First-principles data

PbSnZr₂Sr₄O₁₂ (P4/m, #83)
functional: vdW-DF-cx
remark: doubtful: it includes the strain energy of another functional's geometry
formation energy from the elements: -2.96 eV/atom

WMoSi4 (C2/m)
functional: GGA-PBEsol
formation energy from the elements: -0.53 eV/atom

SnTiBa₂O₆ (Fm3̄m, #225)
functional: GGA-PBEsol
formation energy from the elements: -2.81 eV/atom

ZnCdGeO₄ (Pmma, #51)
functional: MACE-MPA-0 (machine-learned potential)
formation energy from the elements: -1.50 eV/atom